crystal  symmetry  method  G [GPa]  Young modulus [GPa]
trigonal Cd3Te2S  No. 156  r2SCAN meta-GGA  15  40
hexagonal NaTaN2  No. 189  r2SCAN meta-GGA  15  43
rhombohedral CaMg4Te5  No. 166  r2SCAN+rVV10  32  80
HfGe2  I41/amd  r2SCAN meta-GGA  74  184
Tl2TeO6  P321  r2SCAN meta-GGA  42  113
trigonal Ba5Mo4O15  No. 164  r2SCAN meta-GGA  68  173
trigonal KNiIO6  No. 149  r2SCAN+U  33  85
monoclinic NaSc8(NH)(NH2)3F20  No. 6  r2SCAN meta-GGA  31  71
orthorhombic Ni2IrPt2AgAu  No. 65  r2SCAN+rVV10  72  193
trigonal OsBeSi  No. 151  r2SCAN meta-GGA  176  431
Pb7PtCr8O32  P1  r2SCAN meta-GGA  18  47
tetragonal Pb2Bi2Cu2O4TeSe  No. 99  r2SCAN+rVV10  27  69
KScO2  R-3m  DFT (PBEsol)  68  168
rhombohedral NiHfO3  No. 148  r2SCAN+U  77  203
tetragonal Nb2MoO3  No. 123  DFT (PBEsol)  137  354
orthorhombic Sr2La2Sc2O7S  No. 65  r2SCAN meta-GGA  58  147
orthorhombic BaCo3O6  No. 63  r2SCAN+rVV10  58  150
MgSnAs2  Pna21  r2SCAN+rVV10  24  62
orthorhombic Ta2Nb2BiSe  No. 51  r2SCAN meta-GGA  25  66
hexagonal Ti5Ta3Al2B8C2  No. 194  r2SCAN meta-GGA  184  432
rhombohedral TaCu3Po3Se  No. 160  r2SCAN meta-GGA  21  52
orthorhombic TmAgSe2  No. 62  r2SCAN meta-GGA  25  66
tetragonal Zr3Ge2O10  No. 88  r2SCAN meta-GGA  85  226
rhombohedral Mg25Al2O28  No. 166  r2SCAN meta-GGA  128  306
Hf2Zr2WC5  C2/m  r2SCAN meta-GGA  198  477
trigonal Zr2TaC2N  No. 164  r2SCAN meta-GGA  188  459
monoclinic Ba2Ca2MgSi2N6  No. 15  r2SCAN meta-GGA  48  123
tetragonal Y2Sc2SnSiO  No. 129  r2SCAN meta-GGA  36  92
cubic La6TaN8  No. 225  r2SCAN meta-GGA  58  151
Ge4Se  Cmcm  r2SCAN+rVV10  31  77
Au5Ga6Al6Si  Cm  r2SCAN meta-GGA  32  87
BaBeSiO2F4  P21  r2SCAN meta-GGA  17  42